Compound & Symmetry & Theory & Bulk modulus K [GPa] \\
\hline
rhombohedral ZrTaB$_2$ (zirconium tantalum boride) & R$\bar{3}$m, no. 166 & DFT (PBE) & 203 \\
monoclinic MgCd$_2$ZnS$_4$ (magnesium cadmium zinc sulfide) & Pm, no. 6 & DFT (PBEsol) & 63 \\
GeBi2Te4 & R3m & DFT (LDA) & 42 \\
monoclinic In$_2$GaSe$_3$ (indium gallium selenide) & Cm, no. 8 & PET-OMat-S+D3(BJ) (machine-learned potential) & 29 \\